formula	space group	case	functional	remark	result
gas-phase dissociative electron attachment e⁻ + BH2(OiPr) → BH2⁻ + OiPr	-	-	CCSD(T)//ωB97X-D3(BJ)	not checked against measurements; a ground state's spin is unsure	thermochemical reaction threshold ΔE(0 K) 5.85 eV
appearance of Cl⁺ from gaseous SiCl₃(NCO) under electron impact (co-products: SiCl₂(NCO) + 2 e⁻)	-	-	B2GP-PLYP-D3(BJ)//ωB97X-D3(BJ)	not checked against measurements	thermochemical reaction threshold ΔE(0 K) 17.57 eV
layer of OH adsorbed on the silicon-terminated (021) face of ZrSi₂ (indexed with c < a < b)	-	0.92 nm² cell	RPBE//rev-vdW-DF2	not checked against measurements	average formation energy per adsorbate at a coverage of 1.1 nm⁻², relative to gas-phase H₂O and H₂ -1.03 eV; average formation energy per adsorbate at a coverage of 4.4 nm⁻², relative to gas-phase H₂O and H₂ -0.82 eV
hexagonal OsHfGe	#189	r2SCAN structure	LAK + Boltzmann transport with a constant mean free path	not checked against measurements	[ρ(B) − ρ(0)]/ρ(0) (orbital, B ⊥ J, mean of three axes, Bλ = 100 T nm) 1.2 %; [ρ(B) − ρ(0)]/ρ(0) (orbital, B ⊥ J, mean of three axes, Bλ = 1000 T nm) 48 %; three-axis-averaged longitudinal orbital magnetoresistance at Bλ = 100 T·nm 0.51 %; three-axis-averaged longitudinal orbital magnetoresistance at Bλ = 1000 T·nm 11 %
reaction NbH3(cyclo[CCHCHCHCH])(Cp)* → NbH3(Cp)* + cyclo[CCHCHCHCH]* on Si-terminated NbSi2(10-12)	-	-	harmonic transition-state theory on r2SCAN+rVV10//rev-vdW-DF2	the same calculation in rev-vdW-DF2 missed its lab check on barriers	200 °C forward rate constant, log10(k/s⁻¹) -0.6; 300 °C forward rate constant, log10(k/s⁻¹) 2.0; 400 °C forward rate constant, log10(k/s⁻¹) 3.8
α-quartz silicon(IV) oxide	#154	Fᵢ–Ge_Si, charge 0, spin 1/2, about C1 symmetry, nucleus: F with 1 Ge at 1.82 Å and 1 O at 2.02 Å, part of the defect, 2.02 Å from the atom with the most spin	r2SCAN on HSE06 geometries	HSE06, which gave the structure, may spread the hole too far	N↑ − N↓ in the atom's Voronoi cell 0.243 electrons
Cl_O defect in amorphous InGaZnO₄ with a low mass density of 4.75 g cm⁻³	-	mean over sites	HISS	a learned potential made the glass; not checked against measurements; some of its traps are shallow in r2SCAN, and may ionise in a larger cell	trap depth E_c − E_t (+/-) 0.17 eV
regular network Zn-O bond near the interface of a-InGaZn₄O₇ with an a-Al₂O₃ overlayer	-	0.1 Å into the amorphous InGaZn4O7 from interface 2, total charge 0, reaction: Zn-O + H2O → Zn-OH + H-O	RPBE	one path at one site in one model; the bonds that change differ from those named; an end point may not be fully relaxed; more than one step, with one saddle converged; not checked against measurements	forward energy barrier 1.57 eV
the reaction CH3C(O)2CHC(CH3)O* → acac* + O* on Ru(10-15)	-	acac: acetylacetonate	r2SCAN+rVV10//rev-vdW-DF2	not checked against measurements	energy of reaction with all species adsorbed separately -0.82 eV
bare Si(001)-2×1	-	gain peak (mostly the Si-H stretch of SiH bonded to Ge and two Si) in the infrared difference spectrum (after less before, reacting groups only, field normal to the surface, 20 cm-1 line width) of the step Si2H6(g) → Si2H5* + H* (at the two atoms of one dimer (bare Si and bare Ge)), 2.4 nm² cell	r2SCAN+rVV10	the product may have lower forms	harmonic wavenumber 2156 cm^-1
H₂ adsorbed on TiN(100) exposing both N and Ti atoms	-	-	RPBE//rev-vdW-DF2	the same calculation in rev-vdW-DF2 missed its lab check	energy of adsorption (negative = exothermic) 0.07 eV
Ru(tmm)(CO)3 adsorbed on Ru/Si-terminated CsCl-type RuSi(110)	-	tmm: trimethylenemethane	optB88-vdW//rev-vdW-DF2	the same calculation in rev-vdW-DF2 missed its lab check on binding energies	free energy of adsorption with harmonic vibrational contributions at 200 °C and 10 Pa 0.70 eV; free energy of adsorption with harmonic vibrational contributions at 300 °C and 10 Pa 0.96 eV; free energy of adsorption with harmonic vibrational contributions at 400 °C and 10 Pa 1.20 eV
amorphous In-Ga mixed oxide with a molar In-to-Ga ratio of 1:5	-	In atom (neighbours O at 2.10, 2.10, 2.15, 2.24, 2.25 and 2.32 Å; nearest metal Ga at 2.92 Å; 4.6 Å from the defect) at interstitial H (charge 0; as H on metal; nearest metals Ga at 2.2 Å, In at 2.8 Å, Ga at 2.8 Å, Ga at 3.0 Å and Ga at 3.1 Å)	LAK on r2SCAN geometries	a learned potential made the glass; the structure isn't a minimum in HSE06; this form is never the stable one in HSE06	s-like net spin within the atom's PAW radius 0.001 electrons; p component of the local spin magnetization in the PAW sphere 0.002 electrons; d component of the site-projected spin magnetisation (PAW sphere) 0.001 electrons
O3≡Si• dangling bond near the SiO₂/Si₀.₇₅Ge₀.₂₅(001) interface, with the Si₀.₇₅Ge₀.₂₅ pseudomorphically strained to Si	-	3.6 Å into the amorphous SiO2 from interface 2, total charge 0, reaction: Si-Cl + H2O → Si-OH + HCl	HSE06 + transition-state theory with a kT/h prefactor	one path at one site in one model; not checked against measurements	log10(k_rev/s⁻¹) with zero-point energy correction at 125 °C -5.3; log10(k_rev/s⁻¹) with zero-point energy correction at 400 °C 2.4
the gas-phase reaction InH2(NEt2) → InH2 + NEt2	-	-	a collision-limit estimate on ωB97M-V//PBE0-D3(BJ)	not checked against measurements	log10 k_∞ (s⁻¹), upper bound, 200 °C -10.4; log10 k_∞ (s⁻¹), upper bound, 300 °C -5.4; log10 k_∞ (s⁻¹), upper bound, 400 °C -1.9
tetragonal Hg₂Sr₃	#127	r2SCAN structure	r2SCAN + spin-orbit coupling + Boltzmann transport with a constant mean free path	not checked against measurements; a lower, magnetic state may exist	[ρ(B) − ρ(0)]/ρ(0) (orbital, B ⊥ J, mean of three axes, Bλ = 100 T nm) 3.6 %; [ρ(B) − ρ(0)]/ρ(0) (orbital, B ⊥ J, mean of three axes, Bλ = 1000 T nm) 74 %; three-axis-averaged longitudinal orbital magnetoresistance at Bλ = 100 T·nm 0.51 %; three-axis-averaged longitudinal orbital magnetoresistance at Bλ = 1000 T·nm 8.7 %